First-principles data

- 3C-SiC (F-43m) with Ge on 6.25% of the Si sites (3.0×10²¹ cm⁻³), periodic array of neutral dopants, at the undoped r2SCAN lattice, no spin-orbit coupling: HSE06 on r²SCAN geometries (remark: this method missed its lab check) theoretical change in the band gap on doping (between the host-like band edges) 0.023 eV
- HfSiO4 [I41/amd], vacancy of Hf, net spin 0 μB at charge 0 and 1 μB at charge -1: HSE06 (remark: a lower electronic state was found; one charge is never the lowest (negative U); the carrier changes its orbital on the way; one vibration describes it poorly; such barriers missed their lab check, and real ones can be far lower) Marcus capture barrier (electron capture at charge 0) 0.17 eV, classical capture barrier from the configuration-coordinate curves (hole capture at charge -1) 0.38 eV, Marcus capture barrier (hole capture at charge -1) 0.20 eV
- a vacancy of O at the 180° domain wall on (010) in polar orthorhombic (Pca21) HfO2, with the tetragonal pattern kept and the polar layers in register, charge +2, defect at (0.25, 0.25, 0.25) of the non-polar parent's cell, 4-fold O site, one defect per 53 Å² of wall, wall moving with oxygen staying in its cation tetrahedron: LDA on r²SCAN+rVV10 geometries (remark: not checked against measurements; the wall slides freely from some places; uncorrected for its images' field, which can attract the wall) highest overall climb for the wall to pass the defect (easier direction) 1.049 eV, highest overall climb for the wall to pass the defect (harder direction) 1.049 eV
- bare amorphous InGaZnO4, surface O atom (bonded to H and 2 Ga; donating an H bond to O; 0.3 Å below the adsorbate-free surface's top heavy atom) beside reacted H2O2 (split into HO2 (on Zn) and H (on O)), coverage 0.86 per nm²: PBEsol ΔSCF on r²SCAN+rVV10 geometries (remark: its lab check passed, but had no case like this; one small patch, and a learned potential made the glass; other products may be lower) core-level O 1s binding energy (from the vacuum level of the adsorbate-free surface, calibrated to one measured line) 538.37 eV, core-level O 1s binding-energy shift (relative to the substrate's own line) 2.28 eV